Computed values

Formula & Symmetry & System & Method & Remark & Result \\
\hline
rutile vanadium dioxide & - & - & DFT (PBEsol) & - & electronic DOS in a window of about ±0.4 eV centered on the Fermi energy 0.537 states/eV per atom; spin polarization near E$_{F}$ 71.40 %; max. atomic spin moment m$_{s}$ 1.015 μB \\
Ti4Al2CN & P-6m2 & 2 + 2 superlattice & DFT-LDA & - & electronic DOS in a window of about ±0.4 eV centered on the Fermi energy 0.417 states/eV per atom \\
rock-salt cadmium oxide & - & - & DFT-LDA & doubtful: the average over energy may be far from the value at the Fermi level itself, and can even change the other way & electronic DOS in a window of about ±0.4 eV centered on the Fermi energy 0.046 states/eV per atom \\
NbMoSe$_{2}$S$_{2}$ & No. 156 & 4 + 4 superlattice & DFT-LDA & - & electronic DOS in a window of about ±0.4 eV centered on the Fermi energy 0.399 states/eV per atom \\